1. hafnon (HfSiO4), Ti at the Hf position (TiHf), N↑ − N↓ equivalent to 0 μB at q = 0 and 1 μB at q = -1: r2SCAN (remark: such values missed their lab check) emission linewidth at 0 K for electron capture by the 0 charge state 0.56 eV, FWHM at 0 K of the luminescence from hole capture by a centre of charge -1 0.55 eV
2. zincblende Si0.5Ge0.5, Ge-site vacancy neighboring the O interstitial (V_Ge–O_i), ordered compound, not a random alloy, M_tot(q = -1) = 1 μB, M_tot(q = -2) = 0 μB: HSE06 (remark: the same atoms are lower as another defect; such values missed their lab check) FWHM at 0 K of the luminescence from hole capture by a centre of charge -2 0.11 eV
3. Si, substitutional S dopant neighboring a substitutional Se dopant (SSi–SeSi), N↑ − N↓ equivalent to 1 μB at q = +1 and 0 μB at q = 0: DD-r²SCAN (remark: depends on the cell's size; such values missed their lab check) emission linewidth at 0 K for electron capture by the +1 charge state 0.04 eV, FWHM at 0 K of the luminescence from hole capture by a centre of charge 0 0.05 eV
4. monoclinic HfO2 (P21/c), S on O's site next to interstitial H, on the O site with 3 Hf neighbours at a mean 2.08 Å, net spin 1 μB at charge 0 and 0 μB at charge -1: r2SCAN (remark: one charge is never the lowest (negative U); the host also self-traps holes; such values missed their lab check) FWHM at 0 K of the luminescence from hole capture by a centre of charge -1 0.46 eV
5. ordered Hf0.5Zr0.5O2 (Pc), N interstitial (N_i), spin-polarized, total moment 0 μB at charge state +5 and 1 μB at charge state +4, not the lowest-energy structure but a metastable one at charge state +5: HSE06 (remark: a lower electronic state was found; one charge is never the lowest (negative U); an unsure charge correction; a lower structure may be missing; such values missed their lab check) emission linewidth at 0 K for electron capture by the +5 charge state 0.50 eV
6. 4H-SiC (P6_3mc), C antisite on the Si site neighboring a Si-site vacancy (CSi–VSi), Si_h–Si_k site pair, M(q = -1) = 3 μ_B, M(q = -2) = 2 μ_B: DD-r²SCAN (remark: the spin is unsure; such values missed their lab check) FWHM at 0 K of the luminescence from hole capture by a centre of charge -2 0.39 eV
7. corundum (Al2O3), As at the Al position (AsAl), N↑ − N↓ equivalent to 0 μB at q = 0 and 1 μB at q = -1: DD-r²SCAN (remark: such values missed their lab check) FWHM at 0 K of the luminescence from hole capture by a centre of charge -1 0.61 eV
8. β-Ga2O3 (C2/m), P on O's site, on the O site with 3 Ga neighbours at a mean 1.91 Å, net spin 1 μB at charge +2 and 0 μB at charge +1, in a metastable form at charge +1: HISS (remark: one charge is never the lowest (negative U); the host also self-traps holes; such values missed their lab check) FWHM at 0 K of the luminescence from hole capture by a centre of charge +1 0.53 eV
9. AlN, Pd at the Al position (PdAl), N↑ − N↓ equivalent to 1 μB at q = -2 and 0 μB at q = -3: DD-r²SCAN (remark: such values missed their lab check) emission linewidth at 0 K for electron capture by the -2 charge state 0.41 eV
10. alpha-quartz SiO2, oxygen divacancy (VO–VO), N↑ − N↓ equivalent to 0 μB at q = +2 and 1 μB at q = +1: HSE06 (remark: one charge is never the lowest (negative U); an unsure charge correction; such values missed their lab check) FWHM at 0 K of the luminescence from hole capture by a centre of charge +1 0.66 eV
11. rutile SnO2 (P4_2/mnm), Ag at the Sn position (AgSn), N↑ − N↓ equivalent to 2 μB at q = -1 and 1 μB at q = -2: HSE06 (remark: such values missed their lab check) FWHM at 0 K of the luminescence from hole capture by a centre of charge -2 0.50 eV
12. rutile TiO2, Au at the Ti position (AuTi), m = 1 μB (q = 0) and 0 μB (q = -1), metastable geometry for q = 0 and -1: DD-r²SCAN (remark: one charge is never the lowest (negative U); depends on the cell's size; the host also self-traps holes; a lower state was found; such values missed their lab check) FWHM at 0 K of the luminescence from hole capture by a centre of charge -1 0.55 eV
13. cubic Y2O3 (Ia-3), Al at the Y position (AlY), Y sublattice position coordinated by 6 O atoms, mean separation 2.28 Å, total spin magnetization 1 μB (charge state +1), 0 μB (charge state 0): HISS (remark: such values missed their lab check) emission linewidth at 0 K for electron capture by the +1 charge state 0.58 eV
14. hexagonal La2O3 (P-3m1), Ge on La's site, net spin 1 μB at charge 0 and 0 μB at charge -1, in a metastable form at charge -1: DD-r²SCAN (remark: one charge is never the lowest (negative U); one vibration describes it poorly; the host also self-traps holes; such values missed their lab check) FWHM at 0 K of the luminescence from hole capture by a centre of charge -1 0.44 eV
15. GaN, Al at the Ga position neighboring a Ga-site vacancy (AlGa–VGa), N↑ − N↓ equivalent to 1 μB at q = -2 and 0 μB at q = -3: HISS (remark: such values missed their lab check) emission linewidth at 0 K for electron capture by the -2 charge state 0.46 eV, FWHM at 0 K of the luminescence from hole capture by a centre of charge -3 0.44 eV